Computed values

tetragonal lanthanum oxyfluoride was studied in DFT (PBE), where its transverse wave speed c<sub>T</sub> in a polycrystalline solid equals 2.820 km/s and its elastic Debye temperature θ<sub>D</sub> equals 369.8 K.

Fe23B3C3 (R3m) was studied in DFT (PBE), where its net magnetic moment μ equals 1.6 Bohr magnetons per atom.

Zr<sub>2</sub>HfO<sub>6</sub> (P-3m1) (pressurized to 2.5 GPa) was studied in AM05, where its hole conductivity effective mass (directional harmonic mean) equals 0.707 m₀.

HfZrO4 (I-4m2) was studied in PET-OMAD-S (machine-learned potential), where its configurational energy relative to the ordered C2/m structure containing 25% unlike pairs equals -0.701 meV atom⁻¹.

Within PET-OMat-S (machine-learned potential), Ag5NBr2 (R-3m) is found to have a mean atomic volume of 21 Å³ per atom.

Within rev-vdW-DF2, HgSn2ZnO4 (Imm2) (at 3 GPa) is found to have a mean atomic volume of 16 Å³ per atom.

Within GFN1-xTB (tight binding), ordered Ge<sub>0.25</sub>Si<sub>0.75</sub> (C2) ((001) biaxial strain, ε = -4.5%) is found to have a mean atomic volume of 22 Å³ per atom.

Within revPBE, Pb<sub>4</sub>CGe<sub>3</sub> (Amm2) is found to have an average DOS within approximately ±0.2 eV of the Fermi level of 0.264 states/eV per atom.